When a Te atom occupying an O lattice site in monoclinic HfO2 [P21/c] (on the O site with 4 Hf neighbours at a mean 2.20 Å, net spin 0 μB at charge +6 and 1 μB at charge +5) is calculated with HISS (remark: it has rearranged away from the named sites; one charge is never the lowest (negative U); an unsure charge correction; the host also self-traps holes; such values missed their lab check), the E_abs for hole photoemission to the valence band from q = +6 (vertical) is 4.21 eV. When a single Co adatom on Co(0001) with Au in a quarter of its top layer is calculated with r2SCAN+rVV10 (remark: this method missed its lab check on metal adatoms; the added element's arrangement is assumed), the E_b of the adatom relative to the free atom (negative = bound) is -4.206 eV. We ran RPA on r2SCAN's orbitals on an additional copper atom in the amorphous Al2SiO5 matrix (charge +1, mean over cells) (remark: not checked against measurements; a learned potential made the glass; from 1 of 2 cells) and found that its change from r2SCAN in the barrier to migrate 10 Å from the lowest site is 0.14 eV. We ran B2GP-PLYP-D3(BJ)//ωB97X-D3(BJ) on the gas-phase dissociative electron attachment e⁻ + RuCp(SiH3)(CO)2 → RuCp(SiH3)(CO)⁻ (rearranged) + CO (remark: not checked against measurements) and found that its 0 K thermochemical limit for the reaction is 0.83 eV. When a dangling bond of Ge3≡Ge• type near the Ge(001)/GeO2 interface (1.5 Å into the Ge from interface 2) is calculated with HISS (remark: one site in one model; shallow levels aren't counted), the equilibrium trap charge state with E_F at E_v of Ge is 0.00 e and the equilibrium charge state at E_F = E_C in Ge is -1 e. We ran transition-state theory on rev-vdW-DF2//r2SCAN+rVV10 on the reaction [C5H9O2]* + Ru(EtCp)2 → EtCp* + [C5H9O2]Ru(EtCp)* (Ru(EtCp)2 = bis(ethylcyclopentadienyl)ruthenium) at a full inhibitor layer of pivalic acid (bound by tBuCOOH → C5H9O2* + ½ H2; 3.8 per nm²) on bare ruthenium(0001) (1.57 nm² cell, gas at 10 Pa) (remark: not checked against measurements; from a constrained structure, not a true saddle; with estimated vibrations) and found that its common logarithm of the forward reaction rate coefficient (per second, from the adsorbed state) at 250 °C is -39.3. When an O atom (in CO2; bonded to C, and to Si of the surface; accepting an H bond from O) of reacted CO2 (turned into C2H3O2 (with CH3 from the slab, on Si)) on α-cristobalite SiO2(101) surface with 2.4 OSi(CH3)3 and 2.4 OH groups per nm² (coverage 0.61 per nm²) is calculated with PBEsol ΔSCF on r2SCAN+rVV10 geometries (remark: its lab check passed, but had no case like this; one of several forms of this termination; other products may be lower), the O 1s XPS binding energy referred to the vacuum level of the surface before adsorption and calibrated to a single measured peak is 538.04 eV and the O 1s core-level shift with respect to the substrate line is 0.82 eV. When gaseous HfCl3(NH2) (name: amidotrichlorohafnium) is calculated with binary-encounter-Bethe (BEB) theory on Hartree-Fock orbitals with an ωB97M-V threshold (remark: not checked against measurements; Hartree-Fock's electronic state may differ from DFT's), the peak electron-impact TICS is 15.0 Å² and the E(σ_max) for electron-impact ionization is 74 eV. When the reaction Si-H + HF → Si-F + H2 of one molecule with one Si-H bond in a-SiCN:H with 21 at.% H (modeled as Si46N32C26H28) (lowest found in a search over such bonds) is calculated with PBE0-D3(BJ) on r2SCAN+rVV10 geometries (remark: the same calculation in r2SCAN+rVV10 missed its lab check on reaction energies; the glass is a bond-switching model; this glass's gap and easiest reactions may be those of defects), the ΔE_rxn (vs. free molecule + empty glass, by-product removed to the gas phase, negative = favourable) is -1.45 eV. We ran r2SCAN+rVV10 with PBEsol's Born charges and ε∞ on the anatase phase of TiO2 ((101) film at -2% biaxial strain, space group C2/m, the ideal anatase cell's axes, single domain at 0 K and fixed strain) (remark: this method missed its lab check) and found that its average static dielectric constant is 43.7, its static out-of-plane permittivity is 63.2, its static k-value in the a direction is 63.2, its static dielectric tensor component ε_bb is 41.9 and its static permittivity parallel to the c axis is 26.1. We ran RPBE at r2SCAN's lattice on a C atom occupying a Si lattice site neighboring a Ti atom occupying a Si lattice site in beta-Si3N4 (charge +1, C1 symmetry, local vibrational mode: the highest of 2, mainly a stretch of N-C) and found that its ω_harm is 1308 1/cm. We ran r2SCAN+rVV10 on ZnO (wurtzite), Mg content 16.7% of cation sites ((0001) film at -2% biaxial strain, one quasi-random Zn40Mg8O48 cell) and found that its average effective coordination number of Zn is 4.0, its average bond length of Zn is 1.956 Å, its average effective coordination number of Mg is 4.0, its average bond length of Mg is 1.944 Å, its average effective coordination number of O is 4.0 and its average bond length of O is 1.954 Å. We ran optB88-vdW//rev-vdW-DF2 on C2H4/MoSi2(10-11) (hexagonal phase, Si termination) (remark: the same calculation in rev-vdW-DF2 missed its lab check) and found that its adsorbate binding energy (negative = attractive) is -1.39 eV and its formation energy referenced to gas-phase CH4 and H2 is 0.93 eV. We ran r2SCAN+rVV10 on MoO2Cl2 adsorbed on a full inhibitor layer of trichloro(propyl)silane (bound by Si(nPr)Cl3 + H* → SiC3H7Cl2* + HCl; 2.7 per nm²) on amorphous Al2O3 with 7.2 OH/nm² (1.11 nm² cell) (remark: not checked against measurements; one patch of a glass that a learned potential made; the slab has a lower form) and found that its energy change on adsorption of the intact molecule (negative if bound) is -0.74 eV. We ran LAK ΔSCF on r2SCAN geometries on an O atom (neighbours Zn at 1.96 Å (which has 4 O), In at 2.07 Å (5 O), In at 2.12 Å (5 O); 2.57 Å from the defect) at interstitial H (charge -1; as H on metal; nearest metals Zn at 1.7 Å, In at 1.8 Å, Zn at 2.7 Å, Zn at 2.8 Å and Zn at 2.8 Å) in amorphous In-Zn oxide (In:Zn = 1:1) (remark: not checked against measurements; a learned potential made the glass; usually not the lowest form at this charge; without the cell's charged background, about 0.2 eV higher per unit of positive charge) and found that its core-electron binding energy shift ΔCEBE of O 1s from the O mean in the defect-free film is -0.18 eV. When the reaction AlH(CH3)2* → AlH(CH3)* + CH3* on Al-terminated θ-CuAl2(001) precovered with 2.2 acac per nm² (1.83 nm² cell, acac: acetylacetonate) is calculated with RPBE//rev-vdW-DF2 (remark: this method puts whole depositions too far uphill; the surface itself rearranges; the layer rearranges into a lower form than its reference; the layer rearranges into a higher form than its reference, and a lower one may exist; the layer has a lower arrangement that the search missed), the reaction energy with each species adsorbed separately is 0.36 eV. We ran r2SCAN+rVV10 on the reaction SiHCl3(g) → SiHCl2* + Cl* (dissociative adsorption; the two halves go to the two atoms of one dimer) at whichever two nearby dimer atoms give the lowest path (bare Ge and bare Ge) on clean Ge(001) 2×1 (2.56 nm² cell) and found that its d(Si–Ge) at the TS (bond formed) is 2.74 Å, its d(Cl–Ge) at the TS (bond formed) is 2.56 Å, its TS bond length of the Si–Cl bond that is cleaved is 2.18 Å and its ν_i(TS), lower bound is 42 1/cm. We ran optB88-vdW on rev-vdW-DF2 geometries on an ordered monolayer of C6H6O (R-OH → RO* + ½ H2, R = phenyl) on bare Cu(111) (5.21 molecules per nm², 2 per cell) (remark: not checked against measurements; noisy by about 0.05 eV) and found that its Φ_bare is 5.08 eV. When interstitial H near the interface of amorphous Al2O3 on amorphous InGaZnO4 (5.2 Å into the amorphous Al2O3 from interface 2, bonded to 1 O at charge +1, bonded to 1 Al at charge -1) is calculated with HSE (remark: one site in one model; a metastable level; this method missed its lab check), the (0/-1) charge transition level above the a-InGaZnO4 VBM is 1.92 eV, the trap level (0/-1) below E_C of a-InGaZnO4 is 0.71 eV, the (0/-1) charge transition level above the a-Al2O3 VBM is 1.60 eV and the trap level (0/-1) below E_C of a-Al2O3 is 3.84 eV. When the Ge_Ni defect 2.1 Å beneath the Al/Ni-terminated (110) surface of NiAl is calculated with r2SCAN+rVV10 on rescaled rev-vdW-DF2 geometries (remark: the same calculation in rev-vdW-DF2 missed its lab check on pure metals; metastable, as a structure with a displaced host atom lies lower), the E_f(Ge_Ni) vs. solid Ge and FM bulk Ni is 1.98 eV and the segregation energy ΔE_seg referenced to a like site 4.2 Å beneath the surface (negative values favour this site) is -0.60 eV. When CCHCHCO adsorbed on Rh(111) precovered with 6.0 O per nm² (1.01 nm² cell) is calculated with RPBE//rev-vdW-DF2 (remark: the same calculation in rev-vdW-DF2 missed its lab check on clean surfaces; the layer rearranges into a higher form than its reference, and a lower one may exist), the E_form (ref. CH4(g), H2O(g), H2(g)) is 6.63 eV and the change in adsorbate binding energy from the clean surface (positive = weakened, negative = strengthened) is 0.70 eV. When an O atom (in C7H6O; bonded to C, and to Si of the surface) of reacted benzaldehyde (inserted into a surface Si-Si bond) on Si(100)-2×1 surface saturated with H–Si–Si–OH dimers, all oriented the same way within a row (coverage 0.85 per nm²) is calculated with r2SCAN on r2SCAN+rVV10 geometries (remark: other products may be lower), the Bader charge on O in the ground state is -1.40 e, the Bader atomic charge q(O) in the core-hole final state, hole charge counted is -0.82 e and the adsorbate Bader electron gain in the core-hole state (overstates charge transfer) is 0.29. When Sn-site C in free-standing 1T-SnS2 single layer is calculated with dielectric-dependent range-separated hybrid r2SCAN (remark: a charge is only barely stable; such values missed their lab check), the (2−/−) double acceptor level above the valence band is 3.58 eV, the (2−/−) double acceptor level below the conduction band is 0.00 eV and the position of the -1/-2 defect transition level relative to E_vac is -4.44 eV. We ran PBE0-D3(BJ)//ωB97X-D3(BJ) on the dipolar dissociation (DD) channel e⁻ + ZrH2Cl → Cl⁻ + [ZrH2]⁺ + e⁻ (gas phase) (remark: not checked against measurements; a structure keeps a stray imaginary mode) and found that its 0 K thermochemical limit for the reaction is 8.76 eV. When a Pt atom occupying a Mg lattice site in MgO (in its lowest form at each charge) is calculated with HSE (remark: not checked against measurements), the relaxation volume of the defect with charge 0 is 7.4 Å³. We ran transition-state theory on PBEsol with r2SCAN+rVV10's prefactor on a single Hf adatom on Mo(110) (remark: the same calculation in r2SCAN+rVV10 missed its lab check on barriers) and found that its hopping rate per path in the easiest direction at 25 °C is 1.2e+06 s⁻¹, its hopping rate per path in the easiest direction at 100 °C is 1.9e+07 s⁻¹, its hopping rate per path in the easiest direction at 250 °C is 4.5e+08 s⁻¹ and its hopping rate per path in the easiest direction at 400 °C is 2.6e+09 s⁻¹. When Cu(111) under a methylated silica monolayer that faces it with 4 methyl groups per Si8O12 cell (a model of a low-k dielectric) is calculated with RPBE+D4 (remark: not checked against measurements; an idealized interface), the adhesion energy is 0.207 J/m^2. We ran rev-vdW-DF2 on a 4-atom Pt cluster on monolayer MoS2 (unreacted with the surface) (remark: the same calculation in r2SCAN+rVV10 missed its lab check) and found that its energy of the heaped or upright form less the flat-lying form is -1.31 eV. We ran HSE on a Zn atom (bonded to 4 O at 1.90 to 2.07 Å; 6.1 Å into the amorphous In3GaZn2O8 from the interface) in a stack of amorphous In3GaZn2O8 capped with amorphous HfO2 (remark: one small model of the interface) and found that its ground-state IAO charge of Zn is 1.52 e. When polar orthorhombic (Pca21) HfO2 with Zr on 25% of the cation sites, with the dopants filling adjacent cation planes in turn, normal to the polar phase's a axis (stress-free, Hf24Zr8O64 cell, uniform polarization reversal with the polar and spacer layers swapping roles) is calculated with r²SCAN (remark: the same calculation in r2SCAN+rVV10 missed its lab check; another path to the same state is lower; real films switch at far lower fields), the homogeneous-switching coercive field from the path's steepest slope, forward is 15.3 MV/cm and the E_c,int from the path's maximum slope, backward direction is 15.2 MV/cm. When a Ga atom (bonded to 4 O; 2.29 Å from the defect) at an O vacancy (charge +2; the missing O was bonded to 2 In and 1 Ga; nearest metals In at 2.2 Å, Ga at 2.3 Å, Zn at 2.8 Å and In at 3.3 Å) in InGaZnO4 (amorphous, low density, 4.75 g/cm³) is calculated with r²SCAN (remark: such values missed their lab check; a learned potential made the glass; includes a lasting rearrangement of the glass), the ⁷¹Ga quadrupole coupling C_Q (eQV_zz/h) is 25.5 MHz and the quadrupolar asymmetry is 0.42. We ran harmonic transition-state theory on optB88-vdW//rev-vdW-DF2 on the reaction cyclo[C(CHCH3)CHCHCHCH]* → cyclo[C(CCH3)CHCHCHCH]* + H* on Si-terminated CoSi2(111) (remark: the same calculation in rev-vdW-DF2 missed its lab check on barriers) and found that its log10(k_f/s⁻¹) at 200 °C is 5.8, its log10(k_f/s⁻¹) at 300 °C is 7.0, its log10(k_f/s⁻¹) at 400 °C is 8.0, its log₁₀(k_−1/s⁻¹), reverse step, per site with θ = 1 for each reacting adsorbate, T = 300 °C is 10.2 and its log10 of the fraction of gas-phase collisions with the surface that lead to reaction at 300 °C is 0.0.